DFT results

We ran PET-OMAD-S (machine-learned potential) on Ag2GaBS4 (space group I-4) (remark: without LO-TO splitting) and found that its highest zone-center phonon frequency is 607 cm⁻¹.